DFT results

[MN12-SX] monoclinic strontium orthogermanate [#14]: calculated widest band gap in the vicinity of the Fermi level = 5.509 eV, calculated energy of the lowest unoccupied state relative to the highest occupied state = 5.509 eV
[PBEsol+SOC] pseudobrookite-type dialuminium titanium pentaoxide, Ni_Al, doped with 25% nickel: calculated energy of the lowest unoccupied state relative to the highest occupied state = 0.125 eV
[HSE] Cr2Rh [Fd-3m], V substituting for Cr, 1 in 16: electronic density of states near the Fermi level (within about 0.4 eV) = 0.446 states/eV per atom
[GGA-PBEsol] tetragonal Ti3VFe4 [#123], Mo_Fe (8-fold site), 1 of 16 replaced: electronic density of states near the Fermi level (within about 0.4 eV) = 0.768 states/eV per atom, spin polarization near the Fermi level = 15.24 %, total spin moment per cell = 1.463 Bohr magnetons, maximum site-projected spin moment = 0.401 Bohr magnetons
[optPBE-vdW] Heusler ScPd2In [Fm-3m]: electronic density of states near the Fermi level (within about 0.4 eV) = 0.556 states/eV per atom
[r²SCAN+D3(BJ)] trigonal Hf3S2SeTe3 [#157], two-dimensional structure, 1-layer: mean distance to the closest neighbouring atom = 2.668 Å, height difference Δz between the highest and lowest atoms = 3.320 Å, lattice parameter along the a axis = 6.632 Å
[HISS] orthorhombic NbWMo4(100) surface [#35], 7.9 Å thick layer (remark: doubtful: it includes the strain energy of another functional's geometry): surface energy = 3.8 J m⁻²
[OFR2] monoclinic W5Al [#12]: atomic volume = 16 A^3/atom
[HISS] La2RhPdGe4 [Amm2], (110) surface, 6.2 Å film: calculated band gap = 0.0 eV
[r²SCAN+D3(BJ)-ATM] monoclinic Nb2WMo2S10 [#8], two-dimensional structure, 2 ML: electronic density of states near the Fermi level (within about 0.2 eV) = 0.325 states/eV per atom
[PET-OMAD-S (machine-learned potential)] tetragonal CaLa2CSn [#123], neutral N_i, 30-atom simulation cell, with respect to the elemental phases: formation enthalpy = -1.0 eV
[GGA-PBEsol] tetragonal YCuZnAl2 [#107], neutral V_Zn, 25-atom simulation cell, with respect to the elemental phases: formation enthalpy = 1.5 eV
[LDA] monoclinic TiMo7 [#10], neutral V_Mo (site 2 of 4), Mo-rich case, periodic cell with 32 atoms (remark: doubtful: it includes the strain energy of another functional's geometry): formation enthalpy = 4.0 eV
[r²SCAN] orthorhombic Sc4TaN5 [#71]: lattice parameter along the a axis = 3.157 Å, b lattice parameter = 4.452 Å, lattice parameter c = 15.86 Å, mass density = 6.418 g/cm³, mean distance to the closest neighbouring atom = 2.218 Å, average bond length from N to its 6 closest atoms = 2.234 Å
[HSE] tetragonal Pd2NiZn [#123], neutral Zn_Pd, 32-atom simulation cell, with respect to the elemental phases (remark: doubtful: it includes the strain energy of another functional's geometry): formation enthalpy = 0.1 eV
[HSE06+D3] monoclinic TiSnS3Se [#6], two-dimensional structure, 2 ML (remark: doubtful): CBM depth below vacuum = 5.4 eV
[HSE] monoclinic FeAuSb4(010) surface [#14], 9.6 Å thick layer (remark: doubtful: it includes the strain energy of another functional's geometry): surface energy = 0.7 J m⁻²
[r²SCAN] MoCuAl4 [P4/mmm], Mn substituting for Cu, 1 in 4: substitution energy = 1.2 eV
[GGA-PBEsol] tetragonal Sc3Ir2Ni(101) surface [#123], 6.0 Å thick layer: electronic density of states near the Fermi level (within about 0.2 eV) = 0.591 states/eV per atom
[GGA-PBEsol] monoclinic ordered Mg0.25Zn0.75LaSn [#12] (remark: doubtful: it relaxed to a cell whose proportions differ from the given one's by over 8%): longitudinal sound velocity vl (polycrystalline) = 3.956 km s⁻¹, isotropic aggregate VS = 2.248 km s⁻¹, Debye temperature from elastic constants = 251.3 K
[HSE] orthorhombic CaLaCuSe2Te [#63]: calculated widest band gap in the vicinity of the Fermi level = 1.589 eV, calculated energy of the lowest unoccupied state relative to the highest occupied state = 1.589 eV
[BLYP] tetragonal VPt14Ni [#123]: electronic density of states near the Fermi level (within about 0.4 eV) = 1.329 states/eV per atom, spin polarization near the Fermi level = -3.13 %, maximum site-projected spin moment = 0.507 Bohr magnetons
[PET-OMAD-S (machine-learned potential)] CaCu2Zn9 [P6/mmm], Al substituting for Zn (8-fold site), 1 in 27: substitution energy = -0.2 eV
[MACE-MPA-0 (machine-learned potential)] Co3Cu5 [R-3m], (11-20) surface, 4.9 Å film: surface energy = 1.8 J m⁻²
[HSE] CsCuSe [Cmcm], neutral Cs interstitial, 36-atom cell: calculated widest band gap in the vicinity of the Fermi level = 2.305 eV, total spin moment per cell = 1 Bohr magnetons, maximum site-projected spin moment = 0.014 Bohr magnetons
[r²SCAN] hexagonal TiVInC [#186], neutral Vac_In, 32-atom supercell: spin polarization near the Fermi level = 11.14 %, maximum site-projected spin moment = 0.863 Bohr magnetons
[r²SCAN+rVV10] orthorhombic bismuth indate(001) surface [#62], 5.6 Å thick layer: calculated minimum vertical band gap = 2.957 eV
[LDA] hexagonal Ga3Bi(0001) surface [#194], 4.6 Å thick layer (remark: doubtful): electronic density of states near the Fermi level (within about 0.2 eV) = 0.439 states/eV per atom
[LDA] rhombohedral BaPbZr2O6 [#146]: calculated band gap = 3.1 eV
[HSE] tetragonal Ir2AuZn3(110) surface [#123], 8.7 Å thick layer: vacuum work function = 4.9 eV
[GGA-PBEsol] tetragonal Cs2MoOF5 [#107]: modulus of rigidity (Hill average) = 5.52 GPa, Hill-averaged Young's modulus = 14.71 GPa, C11 = 23.08 GPa, C12 = 11.09 GPa, C13 = 10.79 GPa, C33 = 20.49 GPa
[CAM-B3LYP] tetragonal calcium wolframate [#141], Nb_W, 1 of 6 replaced: calculated widest band gap in the vicinity of the Fermi level = 5.349 eV, calculated energy of the lowest unoccupied state relative to the highest occupied state = 3.374 eV, total spin moment per cell = 1 Bohr magnetons, maximum site-projected spin moment = 0.264 Bohr magnetons